When Zn4Al3 (P63/m) is calculated with SevenNet-l3i5 (machine-learned potential), the lowest optical-branch frequency at the BZ center (negative for an imaginary mode) is 46.80 cm-1.
When Co4CuGa5 (P4/mmm) is calculated with PET-OMat-S (machine-learned potential), the lowest optical-branch frequency at the BZ center (negative for an imaginary mode) is 60.46 cm-1.
When Pd5Al2 (C2/c) is calculated with DFT-PBEsol, the lowest optical-branch frequency at the BZ center (negative for an imaginary mode) is 62.34 cm-1.
When Ag6InAl (R-3) is calculated with MACE-MPA-0 (machine-learned potential), the lowest optical-branch frequency at the BZ center (negative for an imaginary mode) is -41.52 cm-1.
We ran PET-MAD-S 1.6 (machine-learned potential) on MgCd4Se2Te3 (R3m) and found that its lowest optical-branch frequency at the BZ center (negative for an imaginary mode) is 21.64 cm-1.
We ran DFT-PBEsol on Hf2N2Se (Immm) and found that its lowest optical-branch frequency at the BZ center (negative for an imaginary mode) is 47.17 cm-1.
When intermetallic Fe4Co3 (R-3m) is calculated with MEAM (force field), the lowest optical-branch frequency at the BZ center (negative for an imaginary mode) is 148.3 cm-1.
We ran PET-OMAD-S (machine-learned potential) on intermetallic HfTi2Al4 (I4/mmm) and found that its lowest optical-branch frequency at the BZ center (negative for an imaginary mode) is 102.6 cm-1.